First-principles data

- La2PoH4 (R-3m), neutral H vacancy (10-fold site), 49-atom cell: DFT-PBEsol (remark: doubtful) calculated widest gap near the Fermi level 0.832 eV
- t-Se: hybrid DFT (HSE06) calculated widest gap near the Fermi level 1.574 eV, calculated gap between filled and empty levels 1.574 eV [expt.: band gap = 1.77 eV (hexagonal)]